Simulation summary

When the (001) surface plane of HfSe3 [P21/m, monoclinic] (top layer 2 Se, then Hf, from the bulk band edges) is calculated with r2SCAN+rVV10, the electron affinity is 5.05 eV.
We ran r²SCAN on the (10-2) surface plane of CuNa2F4 [P21/c, monoclinic] (top layer Na, then F) and found that its perpendicular relaxation of the outermost sodium atoms away from the slab's central plane is -0.12 Å.
We ran r²SCAN on the (20-1) surface plane of FeTi2Si2 [C2/m, monoclinic] (top layer Ti, then Si, Ti and Si) and found that its vacuum work function is 3.92 eV.
We ran r²SCAN on the (20-1) surface plane of Ba2Nb6O21Te2 [C2/m, monoclinic] (top layer a half-occupied layer of O, then 3 O) and found that its perpendicular relaxation of the outermost oxygen atoms away from the slab's central plane is -0.10 Å.